Simulation summary

compound & symmetry & case & method & remark & electron work function [eV] & observed \\
\hline
boron phosphide (BP) & - & (10-10) slab, thickness ≈ 8 Å, Ga substituted for the outermost B & PBE & - & 4.4 & - \\
ScRuGe & P-62m & (10-10) surface, 5.9 Å film & PBEsol & - & 3.9 & - \\
fcc cadmium (111) surface & - & d$_{slab}$ = 12.6 Å & PBEsol & - & 4.2 & Cd (P63/mmc): work function = 4 eV (photoelectric) \\
ε-FeSi-type nickel monosilicide (001) surface & - & d$_{slab}$ = 8.9 Å & PBEsol & - & 4.8 & NiSi (Pnma): work function = 4.84 eV \\
Al2 Ni1 Pt1 (110) surface & P4/mmm, #123 & d$_{slab}$ = 10.5 Å & PBEsol & - & 4.9 & - \\
LiAuO & I4/mmm & (100) surface, 9.2 Å film & PBE & - & 5.9 & - \\
As1 Ni1 Se1 (001) surface & P2$_{1}$3, #198 & d$_{slab}$ = 8.8 Å & r2SCAN & - & 4.9 & - \\
Au1 Ge1 Lu1 (11-20) surface & P6$_{3}$mc, #186 & d$_{slab}$ = 6.5 Å & r2SCAN & doubtful & 4.4 & - \\
Mo1 Ti1 (010) surface & Cmmm, #65 & d$_{slab}$ = 6.9 Å & revPBE & - & 4.1 & - \\
Li2AuGa & F-43m & (110) surface, 4.4 Å film & LDA & doubtful & 3.3 & - \\
Al1 Hf3 N1 (110) surface & Cmcm, #63 & d$_{slab}$ = 6.3 Å & RPBE & - & 2.9 & - \\
ordered Zr$_{0.5}$Ti$_{0.5}$N (110) surface & P4/mmm, #123 & d$_{slab}$ = 4.5 Å & PBEsol & - & 2.0 & - \\